DFT results

compound & system & functional & remark & E$_{B}$(As 3d5/2) − E$_{B}$(substrate As 3d5/2) [eV] \\
\hline
bare In$_{0.5}$Ga$_{0.5}$As(110) surface & surface As atom (bonded to 2 In, and to O of the adsorbate; 0.2 Å above the adsorbate-free surface's top heavy atom) beside adsorbed atomic O, surface coverage 0.69 nm⁻² & HSE06 ΔSCF on r2SCAN+rVV10 geometries & its lab check passed, but had no case like this; the alloy is an ordered stand-in; a bond of the surface opens & 0.63 \\
bare GaAs(110) surface & surface As atom (bonded to 3 Ga, and to Pt of the adsorbate; 0.2 Å below the adsorbate-free surface's top heavy atom) beside intact adsorbed Pt(MeCp)Me3, surface coverage 0.74 nm⁻² & PBEsol ΔSCF on r2SCAN+rVV10 geometries & its lab check passed, but had no case like this; partly dissociated, with a bond stretched by over 18% & 0.06 \\